Calculated properties

We ran HSE06 on an O vacancy near the interface of amorphous Al2O3 on amorphous In3GaZn2O8 (6.8 Å into the amorphous In3GaZn2O8 from interface 1, at a site bonded to 1 Ga + 1 In + 2 Zn) (remark: one site in one model; one charge is only metastable; the glass itself may hold the carrier; includes a wider rearrangement of the stack; not converged with the cell's size; an unsure charge correction; a lower structure may be missing; this method missed its lab check) and found that its transition level above valence band of amorphous In3GaZn2O8 (+2/+1) is 2.52 eV, its transition level below conduction band of amorphous In3GaZn2O8 (+2/+1) is -0.26 eV, its transition level above valence band of amorphous Al2O3 (+2/+1) is 2.39 eV, its transition level below conduction band of amorphous Al2O3 (+2/+1) is 3.04 eV, its transition level above valence band of amorphous In3GaZn2O8 (+2/0) is 2.30 eV and its transition level below conduction band of amorphous In3GaZn2O8 (+2/0) is -0.04 eV.
When V_O with 2 N substituting for 2 adjacent O, near the amorphous HfO2/amorphous In3GaZn2O8 interface (a-In3GaZn2O8 side of interface 1, d = 0.5 Å) is calculated with HISS (remark: one site in one model; a metastable level in HSE06; the glass itself may hold the carrier; the same calculation in HSE06 missed its lab check), the transition level above valence band of amorphous In3GaZn2O8 (0/-1) is 3.06 eV and the transition level above valence band of amorphous In3GaZn2O8 (-1/-2) is 2.69 eV.